At the r²SCAN level, Ag2 Ba3 Ge2 Te1 [R-3m] shows an enthalpy of formation of -0.8 eV/atom.

At the r²SCAN+rVV10 level, PbSnSe2 [Pmn21] shows a mean atomic volume of 28 A^3/atom.